intermetallic Ti3V3Pt2 (R32); hybrid DFT (HSE06); average volume per atom: 14.5 Å³/atom
La2STe2 (Cmc21), Bi-on-Te substitution (Bi_Te) (10-fold site), site fraction 1/12; DFT (r2SCAN); ΔE_sub: 2.32 eV
MgB2C2 (Pnnm), neutral C on the B site (C_B), simulation box of 60 atoms; LC-ωPBE; calculated occupied-unoccupied gap: 4.404 eV; maximum spin magnetic moment on a single atom: 0.259 μB
intermetallic Nb5W4Al(101) slab (P4/mmm), 12.7 Å thick film; BEEF-vdW; electron work function: 4.09 eV
Ti4SiC2As (P-6m2); SevenNet-l3i5 (machine-learned potential); elastic stiffness c44: 77.95 GPa; Hill-averaged Poisson ratio: 0.281; longitudinal sound speed in the polycrystalline material: 6.821 km/s; transverse wave speed c_T in a polycrystalline solid: 3.762 km/s; θ_D^el: 529.0 K
BiNbO4 (I41/a), (101) surface, 9.6 Å film; hybrid DFT (HSE06); E_vac − E_CBM: 2.33 eV
Si5C3 (P3m1), neutral vacancy on the Si sublattice (V_Si) (site 3 of 5), 32-site supercell, μ_Si at the Si-rich limit; PET-MAD-S 1.6 (machine-learned potential); defect formation enthalpy ΔH_f: -1.28 eV
intermetallic Ba2Fe3CuGa10 (Cm); DFT (PBEsol); Fe–neighbour distance averaged over the 7 closest atoms: 2.435 angstrom; Cu–neighbour distance averaged over the 7 closest atoms: 2.496 angstrom
intermetallic Hf2V3Rh (R-3m), Sc-on-Hf substitution (Sc_Hf), site fraction 1/8; DFT (r2SCAN); lattice constant a: 5.130 angstrom; lattice parameter c: 12.74 angstrom; avg. dopant–NN distance (16 neighbors): 3.061 angstrom; atomic volume change ΔΩ/Ω_0: 0.082 %
yttrium manganese ruthenium carbide (YMnRuC2) (I-4m2), neutral vacancy on the Ru sublattice (V_Ru), simulation box of 25 atoms; hybrid DFT (HSE06); DOS within ~0.4 eV of E_F: 0.354 states/eV per atom; spin polarisation near the Fermi level: -23.77 %; maximum spin magnetic moment on a single atom: 2.453 μB
In2SnTeO8 (Cmmm), (010) surface, 3.5 Å film; DFT (r2SCAN); E_vac − E_CBM: 5.36 eV
intermetallic Zr3TaCr8 (Cm), Y-on-Zr substitution (Y_Zr) (next to 12 Cr, 3 Ta and 1 Zr), site fraction 1/9; r²SCAN+rVV10; ΔE_sub: 1.79 eV
Ga3As2Sb(10-10) slab (P31m), 18.5 Å thick film; DFT (r2SCAN); VBM depth below vacuum: 4.83 eV
gallium aluminum germanide (GaAlGe), (110)-oriented film, roughly 11 angstroms thick, using the ordered phase's crystallographic axes, outermost aluminum atoms replaced by magnesium; DFT (r2SCAN); electron work function: 3.71 eV
ordered HfAl0.5Ga2.5 (Cmmm); BEEF-vdW; reflectance at 589 nm: 61.53 %; n at 589 nm: 5.527; k at 589 nm: 3.856; n at 193 nm: 0.822; k at 193 nm: 2.754
SrTeO4(010) slab (P2/c), 12.1 Å thick film; DFT (PBEsol); calculated energy band gap: 1.89 eV